clean Si(001)-2×1 at an in-plane strain of +3.0%, reaction Ge (second layer) + Si (top layer) → Ge (top layer) + Si (second layer) (direct exchange between the top two layers; the two bonded atoms swap places directly, with no adatom or vacancy to help), A = 2.51 nm² per surface cell
functional: r2SCAN+rVV10
remark: a bare dimer is flat rather than buckled in some state; a structure isn't fully relaxed; on this stretched face a flat dimer may be lower; other bonds change too
zero-point correction to the activation barrier: -0.04 eV

chlorine-passivated silicon (110) surface, reaction SiCl2(g) + Cl* → SiCl3* (insertion in a surface bond) at a surface Si atom, A = 1.25 nm² per surface cell
functional: r2SCAN+rVV10
remark: includes the strain of a crowded layer
zero-point correction to the activation barrier (from the adsorbed state): 0.01 eV
zero-point correction to the transition-state energy (relative to the separated reactants): 0.02 eV
zero-point correction to the adsorption energy before reaction: 0.01 eV
zero-point correction to the reaction energy (from the separated reactants to the product): 0.05 eV